Q: What does r²SCAN give for Sn<sub>2</sub>Au<sub>3</sub>Ag<sub>4</sub> [C2/m, monoclinic]?
A: The bare conduction-electron plasma energy E<sub>p</sub> is 6.68 eV, the minimum unscreened ħω_p over polarizations is 5.97 eV, the −ε′/ε″ (633 nm) is 1.3, the solar absorptance at zero transmittance is 22 %, the visible transmittance T<sub>vis</sub> at a film thickness of 10 nm is 28 % and the width of the hyperbolic region is 0.00 eV.

Task: estimate the r²SCAN result for RhRuY<sub>2</sub> [Fm-3m, cubic].
Answer: bare conduction-electron plasma energy E<sub>p</sub> 5.94 eV, energy of the lowest-lying plasmon 10.60 eV, −ε′/ε″ (633 nm) 0.48, solar absorptance at zero transmittance 40 %, visible transmittance T<sub>vis</sub> at a film thickness of 10 nm 43 % and average imaginary part of the interband relative permittivity (800–2500 nm) 27

Task: estimate the r²SCAN result for SnCa<sub>2</sub>Ge<sub>2</sub> [P4/mbm, tetragonal].
Answer: bare conduction-electron plasma energy E<sub>p</sub> 4.13 eV, minimum unscreened ħω_p over polarizations 3.23 eV, energy of the lowest-lying plasmon 13.54 eV, −ε′/ε″ (633 nm) 0.11, solar absorptance at zero transmittance 44 % and visible transmittance T<sub>vis</sub> at a film thickness of 10 nm 22 %

Q: What does r²SCAN give for ZnAgPd<sub>6</sub> [P4/mmm, tetragonal]?
A: The bare conduction-electron plasma energy E<sub>p</sub> is 6.11 eV, the minimum unscreened ħω_p over polarizations is 6.05 eV, the −ε′/ε″ (633 nm) is 0.58, the solar absorptance at zero transmittance is 29 %, the visible transmittance T<sub>vis</sub> at a film thickness of 10 nm is 26 % and the width of the hyperbolic region is 0.00 eV.

Q: What does r²SCAN give for Ti2NiGa [P4/mmm]?
A: The bare conduction-electron plasma energy E<sub>p</sub> is 3.84 eV, the minimum unscreened ħω_p over polarizations is 2.70 eV, the energy of the lowest-lying plasmon is 15.28 eV, the solar absorptance at zero transmittance is 44 %, the visible transmittance T<sub>vis</sub> at a film thickness of 10 nm is 21 % and the width of the hyperbolic region is 0.00 eV.

Task: estimate the r²SCAN result for Mn<sub>5</sub>Ta<sub>4</sub>Hf [P4/mmm, tetragonal].
Answer: bare conduction-electron plasma energy E<sub>p</sub> 4.24 eV, minimum unscreened ħω_p over polarizations 3.71 eV, energy of the lowest-lying plasmon 21.97 eV, solar absorptance at zero transmittance 44 %, visible transmittance T<sub>vis</sub> at a film thickness of 10 nm 12 % and width of the hyperbolic region 0.00 eV

Q: What does r²SCAN give for Ag5Al7 [Amm2]?
A: The bare conduction-electron plasma energy E<sub>p</sub> is 6.53 eV, the minimum unscreened ħω_p over polarizations is 5.70 eV, the energy of the lowest-lying plasmon is 13.79 eV, the −ε′/ε″ (633 nm) is 0.98, the solar absorptance at zero transmittance is 20 % and the visible transmittance T<sub>vis</sub> at a film thickness of 10 nm is 15 %.

Task: estimate the r²SCAN result for RhTh<sub>2</sub>B<sub>10</sub> [Pbam, orthorhombic].
Answer: bare conduction-electron plasma energy E<sub>p</sub> 3.47 eV, minimum unscreened ħω_p over polarizations 2.79 eV, energy of the lowest-lying plasmon 18.01 eV, solar absorptance at zero transmittance 51 %, visible transmittance T<sub>vis</sub> at a film thickness of 10 nm 43 % and width of the hyperbolic region 0.00 eV

Task: estimate the r²SCAN result for Ga<sub>3</sub>CuBa [Cmcm, orthorhombic].
Answer: bare conduction-electron plasma energy E<sub>p</sub> 4.92 eV, minimum unscreened ħω_p over polarizations 4.40 eV, energy of the lowest-lying plasmon 11.73 eV, −ε′/ε″ (633 nm) 0.43, solar absorptance at zero transmittance 38 % and visible transmittance T<sub>vis</sub> at a film thickness of 10 nm 31 %

Q: What does r²SCAN give for Hf2V3Rh [R-3m]?
A: The bare conduction-electron plasma energy E<sub>p</sub> is 2.96 eV, the minimum unscreened ħω_p over polarizations is 2.81 eV, the energy of the lowest-lying plasmon is 9.11 eV, the −ε′/ε″ (633 nm) is 0.37, the solar absorptance at zero transmittance is 36 % and the visible transmittance T<sub>vis</sub> at a film thickness of 10 nm is 17 %.

Task: estimate the r²SCAN result for rhombohedral trinickel carbide.
Answer: bare conduction-electron plasma energy E<sub>p</sub> 3.70 eV, minimum unscreened ħω_p over polarizations 3.43 eV, energy of the lowest-lying plasmon 10.67 eV, −ε′/ε″ (633 nm) 0.19, solar absorptance at zero transmittance 43 % and visible transmittance T<sub>vis</sub> at a film thickness of 10 nm 30 %

Q: What does r²SCAN give for CuPtYGe<sub>2</sub> [I-4m2, tetragonal]?
A: The bare conduction-electron plasma energy E<sub>p</sub> is 5.21 eV, the minimum unscreened ħω_p over polarizations is 4.66 eV, the energy of the lowest-lying plasmon is 15.82 eV, the −ε′/ε″ (633 nm) is 0.03, the solar absorptance at zero transmittance is 45 % and the visible transmittance T<sub>vis</sub> at a film thickness of 10 nm is 33 %.

Q: What does r²SCAN give for Rh<sub>5</sub>Mo [Cmmm, orthorhombic]?
A: The bare conduction-electron plasma energy E<sub>p</sub> is 5.57 eV, the minimum unscreened ħω_p over polarizations is 4.79 eV, the energy of the lowest-lying plasmon is 9.52 eV, the −ε′/ε″ (633 nm) is 0.51, the solar absorptance at zero transmittance is 24 % and the visible transmittance T<sub>vis</sub> at a film thickness of 10 nm is 7 %.

Task: estimate the r²SCAN result for Ta3B4 [Immm].
Answer: bare conduction-electron plasma energy E<sub>p</sub> 6.12 eV, minimum unscreened ħω_p over polarizations 5.68 eV, energy of the lowest-lying plasmon 23.75 eV, −ε′/ε″ (633 nm) 0.16, solar absorptance at zero transmittance 38 % and visible transmittance T<sub>vis</sub> at a film thickness of 10 nm 26 %

Task: estimate the r²SCAN result for NiRhAs4 [P21/c].
Answer: bare conduction-electron plasma energy E<sub>p</sub> 3.29 eV, minimum unscreened ħω_p over polarizations 2.91 eV, energy of the lowest-lying plasmon 20.60 eV, solar absorptance at zero transmittance 44 %, visible transmittance T<sub>vis</sub> at a film thickness of 10 nm 15 % and width of the hyperbolic region 0.00 eV

Q: What does r²SCAN give for Au<sub>2</sub>Cu<sub>3</sub>Pt [Cmmm, orthorhombic]?
A: The bare conduction-electron plasma energy E<sub>p</sub> is 6.70 eV, the minimum unscreened ħω_p over polarizations is 6.48 eV, the −ε′/ε″ (633 nm) is 0.75, the solar absorptance at zero transmittance is 31 %, the visible transmittance T<sub>vis</sub> at a film thickness of 10 nm is 29 % and the width of the hyperbolic region is 0.00 eV.

Task: estimate the r²SCAN result for Be<sub>8</sub>PtV<sub>3</sub> [P3m1, trigonal].
Answer: bare conduction-electron plasma energy E<sub>p</sub> 1.56 eV, minimum unscreened ħω_p over polarizations 1.48 eV, energy of the lowest-lying plasmon 20.59 eV, solar absorptance at zero transmittance 44 %, visible transmittance T<sub>vis</sub> at a film thickness of 10 nm 19 % and width of the hyperbolic region 0.00 eV

Q: What does r²SCAN give for AlGa<sub>2</sub>Hf<sub>6</sub> [P-62m, hexagonal]?
A: The bare conduction-electron plasma energy E<sub>p</sub> is 3.36 eV, the minimum unscreened ħω_p over polarizations is 2.00 eV, the energy of the lowest-lying plasmon is 16.01 eV, the solar absorptance at zero transmittance is 45 %, the visible transmittance T<sub>vis</sub> at a film thickness of 10 nm is 21 % and the width of the hyperbolic region is 0.00 eV.

Q: What does r²SCAN give for Cu<sub>2</sub>Pd<sub>8</sub>Ti [C2/m, monoclinic]?
A: The bare conduction-electron plasma energy E<sub>p</sub> is 3.35 eV, the minimum unscreened ħω_p over polarizations is 3.20 eV, the energy of the lowest-lying plasmon is 8.15 eV, the −ε′/ε″ (633 nm) is 0.55, the solar absorptance at zero transmittance is 31 % and the visible transmittance T<sub>vis</sub> at a film thickness of 10 nm is 17 %.

Task: estimate the r²SCAN result for Au<sub>2</sub>Ag<sub>5</sub>Pd<sub>2</sub> [P-1, triclinic].
Answer: bare conduction-electron plasma energy E<sub>p</sub> 6.69 eV, minimum unscreened ħω_p over polarizations 5.97 eV, −ε′/ε″ (633 nm) 0.76, solar absorptance at zero transmittance 29 %, visible transmittance T<sub>vis</sub> at a film thickness of 10 nm 37 % and width of the hyperbolic region 0.00 eV

Q: What does r²SCAN give for Mg5Cu [C2/m]?
A: The bare conduction-electron plasma energy E<sub>p</sub> is 7.05 eV, the minimum unscreened ħω_p over polarizations is 6.74 eV, the energy of the lowest-lying plasmon is 11.27 eV, the −ε′/ε″ (633 nm) is 2.2, the solar absorptance at zero transmittance is 14 % and the visible transmittance T<sub>vis</sub> at a film thickness of 10 nm is 22 %.

Task: estimate the r²SCAN result for MnFe<sub>2</sub>Sb [Fm-3m, cubic].
Answer: bare conduction-electron plasma energy E<sub>p</sub> 3.55 eV, energy of the lowest-lying plasmon 19.47 eV, solar absorptance at zero transmittance 46 %, visible transmittance T<sub>vis</sub> at a film thickness of 10 nm 22 % and average imaginary part of the interband relative permittivity (800–2500 nm) 28

Q: What does r²SCAN give for In<sub>3</sub>TaZr<sub>12</sub> [P4/mmm, tetragonal]?
A: The bare conduction-electron plasma energy E<sub>p</sub> is 2.56 eV, the minimum unscreened ħω_p over polarizations is 2.35 eV, the energy of the lowest-lying plasmon is 16.15 eV, the −ε′/ε″ (633 nm) is 0.19, the solar absorptance at zero transmittance is 37 % and the visible transmittance T<sub>vis</sub> at a film thickness of 10 nm is 22 %.

Q: What does r²SCAN give for W<sub>5</sub>Ta<sub>4</sub>Ti [P4/mmm, tetragonal]?
A: The bare conduction-electron plasma energy E<sub>p</sub> is 7.16 eV, the minimum unscreened ħω_p over polarizations is 6.49 eV, the energy of the lowest-lying plasmon is 23.85 eV, the −ε′/ε″ (633 nm) is 0.16, the solar absorptance at zero transmittance is 35 % and the visible transmittance T<sub>vis</sub> at a film thickness of 10 nm is 29 %.